r2SCAN predicts that BaMo2N4 (Cmc21) (no spin) has a ρ of 6.44 g/cm^3, an E_coh of 5.24 eV atom⁻¹ and a DOS at E_F of 0.563 per eV per atom.
r2SCAN gives ScTa3 (Pm) a ρ of 12.66 g/cm^3, an E_hull (compound itself excluded from the hull) of 180 meV/atom, an E_coh of 6.80 eV atom⁻¹ and a DOS at E_F of 1.01 per eV per atom.
r2SCAN+rVV10 gives TaSb25Se40 (R3) a ρ of 5.30 g/cm^3, an E_hull (compound itself excluded from the hull) of 66 meV/atom and an E_coh of 3.07 eV atom⁻¹.
r2SCAN+U+rVV10 gives NiPd2O5 (P-3) a ρ of 7.11 g/cm^3 and an E_hull (compound itself excluded from the hull) of 33 meV/atom.
r2SCAN+U predicts that TlFeO(CO3) (P21212) has a ρ of 6.27 g/cm^3.
r2SCAN gives PBr5 (F-43m) a ρ of 1.58 g/cm^3, an E_hull (compound itself excluded from the hull) of 28 meV/atom and an E_coh of 2.02 eV atom⁻¹. As measured, PBr5 (orthorhombic, Pbcm) has a density of 3.46 g/cm³ (293 K).
r2SCAN+rVV10 gives La2Zn3P4 (P21/m) a ρ of 5.40 g/cm^3, an E_hull (compound itself excluded from the hull) of 18 meV/atom and an E_coh of 4.05 eV atom⁻¹.
r2SCAN+rVV10 gives NbRuS4 (R-3m) a ρ of 4.72 g/cm^3, an E_hull (compound itself excluded from the hull) of 245 meV/atom, an E_coh of 5.03 eV atom⁻¹ and a DOS at E_F of 0.44 per eV per atom.
r2SCAN predicts that Ba2GaSe3 (Cmce) has a ρ of 4.79 g/cm^3, an E_hull (compound itself excluded from the hull) of 69 meV/atom and an E_coh of 4.17 eV atom⁻¹.
r2SCAN+rVV10 gives SnNbO3 (P-1) a ρ of 5.79 g/cm^3, an E_hull (compound itself excluded from the hull) of 42 meV/atom, an E_coh of 6.09 eV atom⁻¹ and a DOS at E_F of 0.03 per eV per atom.
r2SCAN+rVV10 predicts that TlFeTe2 (Fdd2) has a ρ of 6.94 g/cm^3, an E_hull (compound itself excluded from the hull) of 19 meV/atom and an E_coh of 3.25 eV atom⁻¹.
r2SCAN gives Y3InN4 (P63/mmc) a ρ of 6.30 g/cm^3, an E_hull (compound itself excluded from the hull) of 215 meV/atom and an E_coh of 5.52 eV atom⁻¹.
r2SCAN gives Hf2TiN (Immm) a ρ of 10.72 g/cm^3, an E_hull (compound itself excluded from the hull) of 60 meV/atom, an E_coh of 6.57 eV atom⁻¹ and a DOS at E_F of 0.45 per eV per atom.
r2SCAN+U predicts that RuV2O6 (Pbcn) has a ρ of 5.52 g/cm^3, an E_hull (compound itself excluded from the hull) of 40 meV/atom and a DOS at E_F of 0.17 per eV per atom.
r2SCAN gives In2AlN2 (P21) a ρ of 6.08 g/cm^3, an E_hull (compound itself excluded from the hull) of 56 meV/atom, an E_coh of 4.23 eV atom⁻¹ and a DOS at E_F of 0.10 per eV per atom.
r2SCAN predicts that Gd2Ni2O5 (P21/m) has a ρ of 7.94 g/cm^3, an E_hull (compound itself excluded from the hull) of 84 meV/atom and an E_coh of 6.01 eV atom⁻¹.
r2SCAN+rVV10 predicts that HfTaMoSe6 (P63/m) has a ρ of 7.52 g/cm^3, an E_hull (compound itself excluded from the hull) of 129 meV/atom and an E_coh of 5.09 eV atom⁻¹.
r2SCAN+rVV10 gives FeInIrS5 (Cc) a ρ of 6.46 g/cm^3, an E_hull (compound itself excluded from the hull) of 154 meV/atom and an E_coh of 4.28 eV atom⁻¹.
r2SCAN+rVV10 gives Zr2SnO6 (P-1) a ρ of 6.20 g/cm^3, an E_hull (compound itself excluded from the hull) of 52 meV/atom and an E_coh of 6.75 eV atom⁻¹.
PBEsol gives Ba2Ni2CuN2 (C2/c) a ρ of 6.04 g/cm^3, an E_hull (compound itself excluded from the hull) of 96 meV/atom and a DOS at E_F of 0.67 per eV per atom.
r2SCAN gives Ta2ON2 (I4/mmm) a ρ of 11.72 g/cm^3, an E_hull (compound itself excluded from the hull) of 123 meV/atom, an E_coh of 7.39 eV atom⁻¹ and a DOS at E_F of 0.23 per eV per atom.
r2SCAN predicts that SrCdAlF7 (P21212) has a ρ of 4.78 g/cm^3, an E_hull (compound itself excluded from the hull) of 18 meV/atom and an E_coh of 4.83 eV atom⁻¹.
r2SCAN gives Ti3MnC4 (Cmmm) a ρ of 5.25 g/cm^3, an E_hull (compound itself excluded from the hull) of 80 meV/atom, an E_coh of 6.64 eV atom⁻¹ and a DOS at E_F of 0.07 per eV per atom.
r2SCAN+rVV10 predicts that MgPdInSb3 (P4/nmm) has a ρ of 7.08 g/cm^3, an E_hull (compound itself excluded from the hull) of 201 meV/atom, an E_coh of 3.08 eV atom⁻¹ and a DOS at E_F of 0.32 per eV per atom.